Simulation summary

| crystal | space group | case | measured | theory | result |
|---|---|---|---|---|---|
| Kr | P63/mmc | - | Kr (fcc, Fm-3m): exciton binding energy 1.53 eV (Wannier series Rydberg, fitted for n >= 2); Kr (solid, Fm-3m): refractive index 1.346 (at 546.1 nm, solid at the triple point) | HSE06+BSE | binding energy of the first direct exciton 2.047 eV; lowest bright exciton energy 6.600 eV; refractive index n at 589 nm with electron-hole interaction 1.470 |
| orthorhombic ZnNa2Br4 | Cmmm, orthorhombic | ε_biax = +2% in the (001) plane, all other strains zero | - | HSE06+BSE | binding energy of the first direct exciton 0.949 eV; lowest bright exciton energy 3.716 eV; refractive index n at 589 nm with electron-hole interaction 1.968 |
| monoclinic C2H6Zn | P2_1/c, monoclinic | - | - | G0W0+BSE | binding energy of the first direct exciton 1.273 eV; lowest bright exciton energy 6.368 eV; refractive index n at 589 nm with electron-hole interaction 1.758 |
| monoclinic sulfur (S) | C2/c, monoclinic | +3% [010]/[001] shear strain | - | HSE06+BSE | binding energy of the first direct exciton 0.669 eV; lowest bright exciton energy 2.466 eV |
| triclinic ZnAs2F12 | P-1, triclinic | 1.5 GPa | - | HSE06+BSE | binding energy of the first direct exciton 2.521 eV; lowest bright exciton energy 5.279 eV; refractive index n at 589 nm with electron-hole interaction 1.566 |
| trigonal TaHfScO6 | P-31c, trigonal | - | - | HSE06+BSE | binding energy of the first direct exciton 0.609 eV; lowest bright exciton energy 4.798 eV; refractive index n at 589 nm with electron-hole interaction 2.250 |
| trigonal HfS2O6 | P-3m1, trigonal | - | - | HSE06+BSE | binding energy of the first direct exciton 1.142 eV; lowest bright exciton energy 4.759 eV; onset energy of strong light absorption (abs. coeff. 10/μm) 4.661 eV; reflectivity at 589 nm 9.722 %; 589 nm refractive index 1.906 |
| trigonal magnesium hexafluorostannate (MgSnF6) | P-31c, trigonal | - | - | HSE06+BSE | binding energy of the first direct exciton 2.374 eV; lowest bright exciton energy 5.539 eV; onset energy of strong light absorption (abs. coeff. 10/μm) 5.409 eV; reflectivity at 589 nm 4.088 %; 589 nm refractive index 1.507 |
| tetragonal KCsH2I4 | I422, tetragonal | - | - | HSE06+BSE | binding energy of the first direct exciton 0.688 eV; refractive index n at 589 nm with electron-hole interaction 2.103 |
| trigonal BiMgRbCl6 | P312, trigonal | 3 GPa | - | HSE06+BSE | binding energy of the first direct exciton 0.893 eV; lowest bright exciton energy 4.101 eV; onset energy of strong light absorption (abs. coeff. 10/μm) 3.973 eV; reflectivity at 589 nm 11.36 %; 589 nm refractive index 2.017 |
| rhombohedral Ag2ScNaCl6 | R3, rhombohedral | 6 GPa | - | HSE06+BSE | binding energy of the first direct exciton 1.116 eV; lowest bright exciton energy 3.532 eV; refractive index n at 589 nm with electron-hole interaction 2.038 |
| monoclinic zirconium germanate (ZrGeO4) | C2/m, monoclinic | - | - | G0W0+BSE | binding energy of the first direct exciton 0.661 eV; reflectivity at 589 nm 10.43 %; 589 nm refractive index 1.954 |
| rhombohedral TlCs3F4 | R3m, rhombohedral | - | - | HSE06+BSE | binding energy of the first direct exciton 1.614 eV; lowest bright exciton energy 4.226 eV; refractive index n at 589 nm with electron-hole interaction 1.788 |
| monoclinic GaMgF5 | C2/c, monoclinic | (100) plane strained biaxially by -1.2% | - | G0W0+BSE | binding energy of the first direct exciton 1.946 eV; lowest bright exciton energy 9.070 eV; refractive index n at 589 nm with electron-hole interaction 1.408 |
| trigonal HfPbN2O8 | P-3, trigonal | - | - | HSE06+BSE | binding energy of the first direct exciton 0.876 eV; lowest bright exciton energy 4.723 eV; refractive index n at 589 nm with electron-hole interaction 2.118 |
| rhombohedral Zr3MnO8 | R-3m, rhombohedral | constrained to the MnRh3O8 lattice | - | HSE06+BSE | binding energy of the first direct exciton 1.401 eV |